Simulation summary

Be₂Al₂Si₂P₅N in P1, -3.6% strain along the [100] axis, no transverse cell relaxation | r2SCAN | energy relative to the unstrained structure 13.92 meV per atom | uniaxial normal stress (compression negative) -7.949 GPa
Rh₂CuV in Fm3̄m, using the Rh₂CuPb cell parameters | HSE06 | lowest zone-center optical phonon frequency (negative if imaginary) 74.64 cm-1
TiPdAl in P6₃/mmc | HSE06 | calculated energy band gap 0.00 eV
Cs₂BeO₂ in I4/mmm | PBEsol | atomic volume 23.6 Å³/atom
Pb₃ZnTe₄ in C2/m | GFN1-xTB (tight binding) (remark: without LO-TO splitting) | ω_max(Γ) 154 cm-1
YNbS₄ in C2/c | GW (G₀W₀@r2SCAN) | calculated energy band gap 1.11 eV
Pd₉Mg₂Cd in P3̄m1 | SevenNet-0 (machine-learned potential) (remark: without LO-TO splitting) | ω_max(Γ) 208 cm-1
Zr₂CuAl₂ in P4/mbm | PET-OMat-S (machine-learned potential) | atomic volume 18.2 Å³/atom
YCo₂P₂ in I4/mmm, (100) in-plane biaxial strain of -2.4%, no out-of-plane cell relaxation | r2SCAN | calculated energy band gap 0.00 eV
cadmium metatantalate in C2/m | r2SCAN | atomic volume 13.3 Å³/atom
In₅Al₂As₄P₃ in R3m, under +4.5% shear between [11̄00] and [0001] | PBEsol | lowest zone-center optical phonon frequency (negative if imaginary) 26.63 cm-1
SnSi₃O₈ in Cmmm | PET-OMAD-S (machine-learned potential) | incompressibility 257 GPa
Zr3NiO in Cmcm, +0.75% biaxial strain in the (010) plane | PBEsol (remark: without LO-TO splitting) | ω_max(Γ) 428 cm-1
MgScRh in I4mm | PBEsol | modulus of rigidity (Hill average) 39.89 GPa | Young's modulus E in the Hill approximation 102.1 GPa | elastic constant C11 147.6 GPa | elastic constant C12 61.37 GPa | elastic constant C13 62.46 GPa | elastic constant C33 74.54 GPa
lithium hexafluoroplumbate in P3̄1m | LDA | m_h* (harmonic average over directions) 4.945 mₑ | modulus of rigidity (Hill average) 36.63 GPa | Young's modulus E in the Hill approximation 93.90 GPa | elastic constant C11 108.0 GPa | elastic constant C12 44.33 GPa
CaRuNiO₆ in P312 | r2SCAN | atomic volume 11.9 Å³/atom
Ga4PAs3 in I-42m | PBEsol | modulus of rigidity (Hill average) 45.52 GPa | Young's modulus E in the Hill approximation 113.1 GPa | elastic constant C11 115.5 GPa | elastic constant C12 51.73 GPa | elastic constant C13 51.94 GPa
CaCuTeF in P4/nmm, +1.5% biaxial strain in the (001) plane, other dimensions held | PBEsol | lowest zone-center optical phonon frequency (negative if imaginary) 32.39 cm-1
Ca₃Nb₂O₈ in C2/m | PBEsol | maximum zone-centre vibrational frequency of the computational cell 874.8 cm-1
Ag₂CuAl₃ in P3̄m1 | r2SCAN | average DOS within approximately ±0.2 eV of the Fermi level 0.345 states/eV per atom | free-carrier plasma energy averaged over all directions 6.932 eV | intraband plasma energy for polarisation parallel to the basal plane 7.036 eV | c-axis unscreened plasma energy 6.719 eV | product of resistivity and electron mean free path, averaged over directions 9.929 10⁻¹⁶ Ω m² | bulk resistivity × MFP, basal plane 9.636 10⁻¹⁶ Ω m²
Mg₄CdZnO₆ in P3̄m1, uniaxial [0001] strain of -1.6% | M06-HF | calculated lowest direct band-gap energy E_dir 11.79 eV
Cu₇Si in Fm3̄m, uniaxial [110] strain of +1% | r2SCAN-L | calculated energy band gap 0.00 eV
Hg₂CdSeTe₂ in Cm | PET-OMat-S (machine-learned potential) | modulus of rigidity (Hill average) 13.88 GPa | Young's modulus E in the Hill approximation 36.93 GPa | Poisson's ratio (Voigt–Reuss–Hill average) 0.330 | aggregate compressional wave velocity V_P 2.844 km s⁻¹ | aggregate shear-wave velocity V_S 1.431 km s⁻¹ | Debye temperature from elastic wave velocities 146.6 K
Pb₃GeS₄ in Amm2, using the Pb₃SnS₄ cell parameters | GW (G₀W₀@PBE) | calculated energy band gap 1.31 eV